compound & symmetry & system & theory & remark & result \\
\hline
Al$_8$NbMo$_3$N$_{16}$H$_8$ & P6$_3$/mmc & - & PBEsol & - & shear modulus μ 52 GPa; modulus of elasticity 128 GPa \\
InAsO$_3$ & Pnma & ion: H, by: interstitial, directions: 3 & a learned potential (on structures that it relaxed and DFT didn't) & - & 3D migration barrier of interstitial H (machine-learning potential) 0.63 eV \\
Ba10CuB5N12 & #121 & - & r2SCAN & - & bulk modulus B 70 GPa \\
Mg2AsBr & #122 & - & HSE06 & - & calculated E$_{gap}$ 2.26 eV \\
BiMg2VO6 & Cmcm & - & r2SCAN & - & total magnetic moment per atom 0.00 Bohr magnetons per atom \\
K$_2$Sc$_8$S$_9$ & P6$_3$/mmc & - & r2SCAN+rVV10 & - & volume 20.2 Å³ per atom \\
Rb$_2$Sc$_6$S$_9$ & P$\bar{3}$1m & - & r2SCAN & - & formation energy from the elements -2.08 eV per atom \\
layered LiCrO$_2$ & R$\bar{3}$m & - & r2SCAN+U & - & calculated E$_{gap}$ 3.45 eV \\
Hf$_{16}$Zr$_8$Ge$_7$RuO$_{64}$ & P$\bar{4}$2m & - & r2SCAN & - & volume 10.9 Å³ per atom \\
LiZr$_3$Ga$_2$N & Fd$\bar{3}$m & - & r2SCAN & - & mass density 6.37 g/cm3; decomposition energy (negative if stable) 67 meV per atom; cohesive energy 5.07 eV per atom; DOS(E$_F$) 0.63 per eV per atom \\
SrSc$_{18}$Hf$_5$N$_{24}$ & I4/mmm & - & r2SCAN & - & shear modulus μ 171 GPa; modulus of elasticity 407 GPa \\
LiAcMo$_6$Se$_6$S$_2$ & P1 & neutral vacancy on the S sublattice & r2SCAN+rVV10 & - & vacancy-induced change in total magnetic moment 0.00 Bohr magnetons \\
W$_3$ReGa$_2$C(111) surface & Fd$\bar{3}$m & slab: large & r2SCAN & - & adsorption energy E$_{ads}$ of N at the r2SCAN level -1.67 eV; adsorption energy E$_{ads}$ of O at the r2SCAN level -1.60 eV; nitrogen adsorption energy minus oxygen adsorption energy with the r2SCAN meta-GGA functional -0.08 eV \\
Ca$_5$Al$_2$ & Ibam & - & r2SCAN & - & formation energy from the elements -0.17 eV per atom \\
SrTbIr$_4$ & R$\bar{3}$m & - & r2SCAN & 4f moments left out & total magnetic moment per atom 0.06 Bohr magnetons per atom \\
WCoSi(320) surface & Ama2 & no spin & r2SCAN & - & specific surface energy 3.08 J m⁻² \\